Relaxed structures from a DFT study of P on Ge's site at the 90° Shockley partial in Ge (Fd-3m)

They can include metastable forms and reference structures, such as a clean host or a free molecule. Learned potentials proposed many of the starting structures, and made any amorphous part.

The defect in the dipole's cell (Ge575P, charge +1), relaxed in r2SCAN:
576
Lattice="19.6666 -19.7399 -0.006 21.9507 19.7399 -0.0039 0 0 16.0607" pbc="T T T"
Ge 17.186 -13.556 0.05
Ge 24.104 -13.558 0.04
Ge 19.499 -12.734 0.038
Ge 26.371 -12.69 0.028
Ge 12.456 -10.281 0.035
Ge 19.464 -10.272 -0.006
Ge 14.796 -9.447 -0.001
Ge 32.081 6.045 0.043
Ge 27.413 9.46 -0.002
Ge 22.744 10.285 -0.006
Ge 29.753 10.291 0.033
Ge 15.832 12.718 0.027
Ge 22.711 12.747 0.04
Ge 18.102 13.57 0.039
Ge 25.022 13.569 0.05
Ge 21.937 -16.854 0.102
Ge 17.291 -16.016 0.093
Ge 7.799 -6.945 0.058
Ge 10.131 -6.041 0.052
Ge 10.118 -3.518 0.074
Ge 33.15 -3.007 0.102
Ge 5.273 -2.868 0.118
Ge 36.934 2.882 0.107
Ge 9.039 3.028 0.116
Ge 32.093 3.518 0.06
Ge 4.54 3.729 0.102
Ge 34.41 6.954 0.051
Ge 17.982 16.021 0.092
Ge 24.917 16.03 0.097
Ge 20.257 16.868 0.097
Ge 39.627 -0.41 0.195
Ge 2.585 0.425 0.205
Ge 4.939 -0.408 0.271
Ge 37.274 0.423 0.267
Ge 32.717 -0.632 0.548
Ge 9.485 0.65 0.55
Ge 30.343 -0.656 1.492
Ge 11.862 0.667 1.492
Ge 16.448 -0.413 1.763
Ge 23.402 -0.402 1.82
Ge 18.808 0.417 1.825
Ge 25.763 0.427 1.758
Ge 29.773 -10.228 1.936
Ge 32.086 -7.096 1.934
Ge 25.227 -6.988 1.938
Ge 20.667 -6.159 1.94
Ge 27.527 -6.185 1.916
Ge 20.781 -3.698 1.896
Ge 27.587 -3.745 1.875
Ge 13.731 -3.628 1.899
Ge 29.898 -3.036 1.868
Ge 16.135 -2.862 1.892
Ge 23.116 -2.854 1.883
Ge 19.098 2.87 1.887
Ge 26.075 2.876 1.886
Ge 12.306 3.048 1.863
Ge 28.478 3.64 1.891
Ge 21.431 3.712 1.897
Ge 14.619 3.754 1.876
Ge 14.678 6.194 1.918
Ge 21.541 6.174 1.941
Ge 16.975 7.005 1.937
Ge 10.119 7.098 1.936
Ge 12.43 10.231 1.941
Ge 22.956 -12.73 2.041
Ge 15.973 -10.269 2.012
Ge 22.917 -10.275 1.993
Ge 18.303 -9.451 1.996
Ge 11.29 -9.422 2.044
Ge 25.207 -9.433 1.98
Ge 18.337 -6.986 1.952
Ge 11.305 -6.911 2.046
Ge 34.353 -6.244 2.039
Ge 13.664 -6.114 1.96
Ge 28.546 6.125 1.954
Ge 7.848 6.255 2.047
Ge 30.906 6.918 2.039
Ge 23.871 7 1.951
Ge 30.921 9.429 2.04
Ge 16.995 9.454 1.979
Ge 23.906 9.466 1.997
Ge 19.288 10.288 1.994
Ge 26.236 10.282 2.01
Ge 19.25 12.743 2.043
Ge 18.481 -16.846 2.11
Ge 20.772 -16.016 2.101
Ge 13.673 -13.582 2.068
Ge 20.663 -13.56 2.052
Ge 15.998 -12.742 2.051
Ge 6.586 -6.145 2.071
Ge 34.302 -3.814 2.096
Ge 6.503 -3.67 2.112
Ge 36.519 -2.88 2.112
Ge 8.823 -2.769 2.122
Ge 33.385 2.781 2.112
Ge 5.687 2.895 2.121
Ge 35.704 3.683 2.101
Ge 7.909 3.824 2.112
Ge 26.21 12.755 2.052
Ge 21.542 13.574 2.052
Ge 21.425 16.03 2.099
Ge 23.719 16.859 2.109
Ge 1.47 -0.417 2.205
Ge 40.74 0.431 2.197
Ge 36.162 -0.43 2.296
Ge 6.048 0.444 2.303
Ge 8.429 -0.325 2.487
Ge 33.785 0.34 2.479
Ge 12.928 -0.311 3.574
Ge 29.276 0.327 3.571
Ge 26.88 -0.413 3.741
Ge 15.327 0.426 3.745
Ge 19.929 -0.416 3.837
Ge 22.283 0.43 3.835
Ge 28.626 -9.446 3.945
Ge 28.628 -7.028 3.927
Ge 30.942 -6.325 3.926
Ge 24.116 -6.145 3.941
Ge 30.952 -3.924 3.894
Ge 17.288 -3.696 3.905
Ge 24.221 -3.686 3.897
Ge 19.65 -2.871 3.902
Ge 26.537 -2.858 3.873
Ge 12.559 -2.761 3.898
Ge 29.65 2.776 3.891
Ge 15.669 2.872 3.874
Ge 22.565 2.885 3.9
Ge 17.986 3.703 3.898
Ge 24.925 3.71 3.901
Ge 11.257 3.931 3.896
Ge 18.088 6.165 3.942
Ge 11.261 6.332 3.931
Ge 13.575 7.033 3.93
Ge 26.371 -12.69 4.043
Ge 19.464 -10.272 4.009
Ge 26.337 -10.257 3.992
Ge 14.797 -9.446 4.015
Ge 21.775 -9.445 3.996
Ge 14.827 -6.962 3.972
Ge 21.806 -6.984 3.953
Ge 17.182 -6.163 3.954
Ge 25.029 6.176 3.952
Ge 20.4 6.999 3.953
Ge 27.383 6.974 3.966
Ge 13.578 9.452 3.95
Ge 20.431 9.459 3.997
Ge 27.414 9.459 4.012
Ge 15.865 10.268 3.995
Ge 22.742 10.287 4.009
Ge 29.754 10.289 4.048
Ge 15.836 12.702 4.047
Ge 21.936 -16.855 4.117
Ge 17.292 -16.016 4.109
Ge 17.187 -13.555 4.065
Ge 24.104 -13.559 4.055
Ge 19.499 -12.734 4.053
Ge 12.457 -10.279 4.051
Ge 7.799 -6.946 4.072
Ge 10.131 -6.041 4.066
Ge 10.119 -3.518 4.089
Ge 33.166 -3.013 4.125
Ge 5.267 -2.869 4.133
Ge 36.936 2.883 4.123
Ge 9.038 3.028 4.131
Ge 32.089 3.53 4.079
Ge 4.539 3.729 4.117
Ge 32.079 6.052 4.061
Ge 34.411 6.956 4.066
Ge 22.707 12.748 4.055
Ge 18.102 13.57 4.057
Ge 25.019 13.569 4.065
Ge 18 16.021 4.115
Ge 24.908 16.03 4.112
Ge 20.268 16.868 4.121
Ge 39.627 -0.411 4.211
Ge 2.582 0.424 4.22
Ge 4.937 -0.409 4.286
Ge 37.275 0.424 4.277
Ge 32.721 -0.635 4.553
Ge 9.486 0.65 4.565
Ge 30.347 -0.652 5.5
Ge 11.862 0.666 5.507
Ge 16.448 -0.413 5.777
Ge 23.401 -0.402 5.837
Ge 18.809 0.417 5.838
Ge 25.76 0.428 5.774
Ge 29.773 -10.227 5.949
Ge 32.086 -7.093 5.943
Ge 27.528 -6.183 5.929
Ge 20.783 -3.697 5.915
Ge 27.588 -3.744 5.889
Ge 13.731 -3.628 5.913
Ge 29.899 -3.032 5.87
Ge 16.136 -2.862 5.905
Ge 23.118 -2.854 5.905
Ge 19.098 2.87 5.9
Ge 26.075 2.876 5.902
Ge 12.306 3.048 5.878
Ge 28.477 3.643 5.906
Ge 21.431 3.712 5.911
Ge 14.619 3.754 5.891
Ge 14.678 6.193 5.933
Ge 15.973 -10.268 6.027
Ge 22.917 -10.274 6.009
Ge 18.303 -9.451 6.012
Ge 25.208 -9.433 5.995
Ge 18.337 -6.986 5.968
Ge 25.228 -6.988 5.953
Ge 20.668 -6.159 5.957
Ge 13.664 -6.113 5.975
Ge 28.545 6.127 5.97
Ge 21.542 6.174 5.954
Ge 16.975 7.004 5.957
Ge 23.872 7 5.964
Ge 10.119 7.098 5.951
Ge 16.996 9.452 6.001
Ge 23.906 9.465 6.01
Ge 12.43 10.233 5.955
Ge 19.288 10.287 6.011
Ge 26.236 10.282 6.024
Ge 18.482 -16.845 6.126
Ge 20.773 -16.016 6.116
Ge 13.673 -13.581 6.083
Ge 20.663 -13.56 6.068
Ge 15.999 -12.741 6.067
Ge 22.956 -12.73 6.056
Ge 11.29 -9.421 6.06
Ge 11.305 -6.911 6.062
Ge 34.354 -6.245 6.054
Ge 6.586 -6.145 6.085
Ge 34.302 -3.815 6.127
Ge 6.503 -3.67 6.125
Ge 36.519 -2.88 6.128
Ge 8.823 -2.768 6.135
Ge 33.385 2.785 6.127
Ge 5.687 2.896 6.136
Ge 35.705 3.684 6.116
Ge 7.909 3.824 6.127
Ge 7.848 6.255 6.062
Ge 30.906 6.919 6.057
Ge 30.921 9.43 6.058
Ge 19.25 12.743 6.058
Ge 26.211 12.755 6.065
Ge 21.542 13.574 6.07
Ge 21.423 16.029 6.125
Ge 23.718 16.859 6.132
Ge 1.47 -0.417 6.222
Ge 40.74 0.431 6.212
Ge 36.164 -0.43 6.307
Ge 6.048 0.444 6.317
Ge 8.428 -0.325 6.502
Ge 33.789 0.344 6.481
Ge 12.928 -0.312 7.589
Ge 29.274 0.33 7.577
Ge 26.88 -0.411 7.757
Ge 15.327 0.425 7.76
Ge 28.628 -7.027 7.94
Ge 30.942 -6.325 7.937
Ge 30.946 -3.924 7.9
Ge 17.284 -3.697 7.92
Ge 24.232 -3.685 7.918
Ge 19.645 -2.87 7.916
Ge 26.555 -2.858 7.895
Ge 12.559 -2.762 7.912
Ge 19.928 -0.415 7.853
Ge 22.281 0.432 7.851
Ge 29.648 2.776 7.905
Ge 15.67 2.871 7.889
Ge 22.564 2.886 7.915
Ge 17.987 3.699 7.912
Ge 24.924 3.711 7.915
Ge 11.257 3.931 7.911
Ge 11.261 6.333 7.946
Ge 13.576 7.032 7.945
Ge 19.465 -10.272 8.025
Ge 26.338 -10.255 8.007
Ge 14.796 -9.447 8.03
Ge 21.776 -9.444 8.012
Ge 28.628 -9.446 7.959
Ge 14.826 -6.962 7.987
Ge 21.808 -6.983 7.97
Ge 17.18 -6.163 7.969
Ge 24.119 -6.143 7.957
Ge 18.091 6.158 7.956
Ge 25.028 6.177 7.967
Ge 20.401 6.996 7.967
Ge 27.382 6.975 7.982
Ge 13.578 9.451 7.962
Ge 20.434 9.457 8.011
Ge 27.413 9.46 8.027
Ge 15.863 10.273 8.017
Ge 22.744 10.285 8.024
Ge 21.937 -16.853 8.132
Ge 17.293 -16.016 8.125
Ge 17.187 -13.555 8.08
Ge 24.105 -13.557 8.07
Ge 19.5 -12.734 8.069
Ge 26.372 -12.689 8.058
Ge 12.456 -10.28 8.067
Ge 7.799 -6.944 8.087
Ge 10.131 -6.041 8.081
Ge 10.118 -3.518 8.103
Ge 33.152 -3.003 8.148
Ge 5.273 -2.868 8.147
Ge 36.936 2.883 8.138
Ge 9.039 3.028 8.146
Ge 32.09 3.52 8.099
Ge 4.54 3.73 8.132
Ge 32.08 6.047 8.079
Ge 34.41 6.955 8.081
Ge 29.753 10.291 8.063
Ge 15.833 12.714 8.065
Ge 22.711 12.747 8.069
Ge 18.103 13.569 8.076
Ge 25.022 13.569 8.08
Ge 17.98 16.019 8.139
Ge 24.916 16.03 8.126
Ge 20.255 16.867 8.146
Ge 39.628 -0.41 8.228
Ge 2.585 0.425 8.235
Ge 4.939 -0.408 8.301
Ge 37.277 0.424 8.288
Ge 32.72 -0.624 8.553
Ge 9.485 0.65 8.58
Ge 30.352 -0.632 9.511
Ge 11.862 0.666 9.521
Ge 16.447 -0.414 9.792
Ge 25.761 0.43 9.789
Ge 27.535 -6.18 9.944
Ge 20.778 -3.697 9.928
Ge 27.61 -3.741 9.919
Ge 13.73 -3.628 9.929
Ge 29.929 -3.014 9.885
Ge 16.134 -2.863 9.921
Ge 23.111 -2.853 9.916
Ge 23.4 -0.401 9.853
Ge 18.807 0.417 9.854
Ge 19.098 2.869 9.916
Ge 26.073 2.878 9.917
Ge 12.307 3.047 9.893
Ge 28.475 3.643 9.92
Ge 21.431 3.712 9.927
Ge 14.62 3.752 9.906
Ge 14.679 6.192 9.947
Ge 15.971 -10.272 10.042
Ge 22.92 -10.272 10.025
Ge 29.773 -10.228 9.964
Ge 18.301 -9.453 10.027
Ge 25.212 -9.429 10.011
Ge 32.083 -7.103 9.951
Ge 18.335 -6.987 9.982
Ge 25.232 -6.984 9.97
Ge 20.666 -6.16 9.971
Ge 13.664 -6.114 9.99
Ge 28.544 6.127 9.985
Ge 21.542 6.174 9.97
Ge 16.978 6.997 9.97
Ge 23.872 7 9.98
Ge 10.12 7.098 9.966
Ge 17.001 9.442 10.012
Ge 23.907 9.465 10.026
Ge 12.432 10.223 9.969
Ge 19.292 10.284 10.025
Ge 26.237 10.282 10.04
Ge 18.484 -16.843 10.141
Ge 20.775 -16.014 10.132
Ge 13.668 -13.588 10.098
Ge 20.665 -13.558 10.083
Ge 15.996 -12.746 10.082
Ge 22.959 -12.728 10.071
Ge 11.289 -9.421 10.075
Ge 11.304 -6.911 10.077
Ge 34.346 -6.256 10.089
Ge 6.587 -6.145 10.101
Ge 6.505 -3.67 10.141
Ge 35.702 3.674 10.133
Ge 7.91 3.825 10.142
Ge 7.849 6.256 10.077
Ge 30.904 6.922 10.071
Ge 30.92 9.432 10.072
Ge 19.256 12.739 10.072
Ge 26.212 12.755 10.081
Ge 21.547 13.572 10.085
Ge 21.437 16.029 10.134
Ge 23.728 16.86 10.143
Ge 34.279 -3.81 10.161
Ge 36.512 -2.875 10.17
Ge 8.825 -2.768 10.151
Ge 1.473 -0.415 10.237
Ge 40.743 0.433 10.227
Ge 33.38 2.766 10.155
Ge 5.688 2.897 10.151
Ge 36.179 -0.426 10.327
Ge 6.049 0.445 10.332
Ge 8.429 -0.325 10.517
Ge 33.801 0.311 10.488
Ge 12.928 -0.312 11.604
Ge 29.278 0.332 11.594
Ge 26.878 -0.409 11.774
Ge 15.327 0.425 11.775
Ge 30.986 -3.911 11.93
Ge 17.283 -3.697 11.935
Ge 24.221 -3.685 11.927
Ge 19.644 -2.871 11.931
Ge 26.539 -2.855 11.903
Ge 12.559 -2.762 11.928
Ge 19.927 -0.416 11.868
Ge 22.279 0.432 11.866
Ge 29.643 2.78 11.923
Ge 15.669 2.871 11.905
Ge 22.563 2.886 11.93
Ge 17.987 3.698 11.928
Ge 24.923 3.712 11.932
Ge 11.257 3.93 11.926
Ge 19.464 -10.272 12.039
Ge 26.347 -10.245 12.022
Ge 14.795 -9.448 12.045
Ge 21.776 -9.444 12.026
Ge 28.64 -9.432 11.975
Ge 14.825 -6.963 12.002
Ge 21.806 -6.983 11.983
Ge 28.641 -7.006 11.957
Ge 30.973 -6.328 11.957
Ge 17.179 -6.164 11.985
Ge 24.116 -6.144 11.971
Ge 18.091 6.158 11.973
Ge 25.028 6.178 11.983
Ge 11.261 6.331 11.961
Ge 13.577 7.029 11.96
Ge 20.401 6.996 11.983
Ge 27.382 6.975 11.998
Ge 13.579 9.448 11.979
Ge 20.435 9.456 12.028
Ge 27.414 9.46 12.043
Ge 15.869 10.255 12.026
Ge 22.745 10.285 12.039
Ge 21.94 -16.851 12.148
Ge 17.296 -16.014 12.14
Ge 17.187 -13.554 12.095
Ge 24.109 -13.552 12.085
Ge 19.5 -12.733 12.084
Ge 26.377 -12.682 12.073
Ge 12.456 -10.281 12.081
Ge 7.799 -6.944 12.103
Ge 10.131 -6.041 12.097
Ge 10.119 -3.518 12.119
Ge 32.081 3.529 12.111
Ge 4.543 3.733 12.148
Ge 32.077 6.053 12.091
Ge 34.41 6.953 12.096
Ge 29.753 10.291 12.079
Ge 15.846 12.689 12.077
Ge 22.712 12.746 12.085
Ge 18.11 13.564 12.088
Ge 25.023 13.569 12.095
Ge 18.015 16.015 12.146
Ge 24.917 16.03 12.142
P 33.163 -3.026 12.164
Ge 5.274 -2.868 12.163
Ge 39.633 -0.408 12.243
Ge 36.939 2.885 12.154
Ge 9.038 3.028 12.162
Ge 20.28 16.871 12.151
Ge 4.94 -0.408 12.316
Ge 2.586 0.427 12.25
Ge 37.281 0.43 12.31
Ge 32.719 -0.673 12.567
Ge 9.486 0.65 12.596
Ge 30.329 -0.674 13.523
Ge 11.862 0.666 13.537
Ge 16.447 -0.414 13.808
Ge 25.758 0.43 13.805
Ge 27.594 -3.752 13.909
Ge 20.777 -3.698 13.943
Ge 13.73 -3.629 13.944
Ge 29.915 -3.046 13.917
Ge 16.134 -2.863 13.937
Ge 23.111 -2.854 13.931
Ge 23.398 -0.402 13.867
Ge 18.807 0.416 13.87
Ge 19.098 2.869 13.932
Ge 26.072 2.878 13.933
Ge 12.306 3.047 13.908
Ge 28.474 3.643 13.94
Ge 21.43 3.712 13.942
Ge 14.62 3.753 13.921
Ge 22.918 -10.274 14.039
Ge 29.773 -10.228 13.981
Ge 18.301 -9.453 14.042
Ge 25.21 -9.433 14.025
Ge 32.082 -7.104 13.984
Ge 18.335 -6.988 13.997
Ge 25.227 -6.988 13.982
Ge 20.665 -6.16 13.986
Ge 27.53 -6.188 13.962
Ge 13.663 -6.114 14.005
Ge 28.544 6.127 14.001
Ge 14.678 6.192 13.964
Ge 21.542 6.174 13.986
Ge 16.978 6.997 13.987
Ge 23.872 7 13.996
Ge 10.12 7.098 13.981
Ge 17.001 9.443 14.03
Ge 23.907 9.465 14.042
Ge 12.432 10.222 13.986
Ge 19.292 10.284 14.041
Ge 20.775 -16.014 14.147
Ge 13.668 -13.59 14.114
Ge 20.665 -13.558 14.098
Ge 15.995 -12.747 14.097
Ge 22.958 -12.729 14.086
Ge 15.971 -10.272 14.057
Ge 11.289 -9.422 14.09
Ge 11.304 -6.911 14.092
Ge 34.345 -6.251 14.064
Ge 6.587 -6.145 14.116
Ge 34.283 -3.808 14.125
Ge 36.516 -2.871 14.133
Ge 33.377 2.759 14.144
Ge 35.698 3.671 14.145
Ge 7.849 6.256 14.093
Ge 30.904 6.921 14.087
Ge 30.92 9.432 14.087
Ge 26.237 10.282 14.055
Ge 19.256 12.739 14.09
Ge 26.212 12.755 14.097
Ge 21.547 13.572 14.099
Ge 18.484 -16.844 14.156
Ge 6.505 -3.67 14.157
Ge 8.825 -2.768 14.167
Ge 40.743 0.433 14.244
Ge 5.688 2.897 14.166
Ge 7.91 3.825 14.157
Ge 21.437 16.029 14.151
Ge 23.728 16.86 14.159
Ge 1.473 -0.415 14.252
Ge 36.171 -0.424 14.339
Ge 6.049 0.445 14.348
Ge 8.429 -0.325 14.533
Ge 33.784 0.305 14.52
Ge 12.928 -0.312 15.62
Ge 29.282 0.323 15.619
Ge 26.881 -0.414 15.782
Ge 15.327 0.425 15.791
Ge 24.228 -3.686 15.938
Ge 19.644 -2.87 15.947
Ge 26.55 -2.86 15.913
Ge 12.559 -2.762 15.944
Ge 19.927 -0.416 15.883
Ge 22.28 0.432 15.882
Ge 29.651 2.773 15.934
Ge 15.669 2.871 15.921
Ge 22.564 2.886 15.946
Ge 17.987 3.699 15.944
Ge 24.923 3.712 15.948
Ge 11.257 3.931 15.941
Ge 26.337 -10.257 16.038
Ge 21.776 -9.444 16.041
Ge 28.627 -9.449 15.991
Ge 14.826 -6.963 16.017
Ge 21.806 -6.984 15.998
Ge 28.626 -7.03 15.975
Ge 30.941 -6.333 15.977
Ge 17.18 -6.163 16
Ge 24.118 -6.145 15.986
Ge 30.945 -3.933 15.952
Ge 17.284 -3.697 15.95
Ge 18.091 6.158 15.989
Ge 25.028 6.177 15.998
Ge 11.261 6.333 15.977
Ge 13.576 7.032 15.976
Ge 20.401 6.996 15.999
Ge 27.382 6.976 16.014
Ge 13.578 9.451 15.997
Ge 20.434 9.457 16.044
Ge 15.862 10.277 16.034
